cubic NiO, transition: Néel / HSE06 fit to orders, Monte Carlo / T_N from exchange constants fitted to HSE06 energies of spin configurations 317 K [measured: Néel temperature 250 °C (approximate)]